PBEsol on HSE06 geometries predicts that a nearest-neighbor C$_\text{N}$–C$_\text{N}$ pair in BN in F$\bar{4}$3m (charge -1, spin 1/2, about C2v symmetry, nucleus: B with 4 N at 1.56 to 1.57 Å, 3.97 Å from the atom with the most spin, mean of 2 alike) has a ¹¹B isotropic HFCC of 2.62 MHz, a dipolar hyperfine coupling T of ¹¹B (A∥ = a$_{iso}$ + 2T) of 1.02 MHz, an e²qQ/h for ¹¹B of -0.09 MHz and an integrated spin magnetization in the atom's Voronoi volume of 0.006 electrons.